## AlN(0001) with 75% of the surface Al atoms terminated by NH2 and 25% by NH3, after adsorption of 2.0 HCl/nm², cell area 1.00 nm²
r2SCAN+rVV10 results
remark: a rebuilt layer, which a real surface needn't reach; from a provisional projection; the polar slab has an unscreened field
mean H-N ICOHP (added H bonded to 1 N): -9.11 eV
mean H-N bond order ICOBI (added H bonded to 1 N): 0.82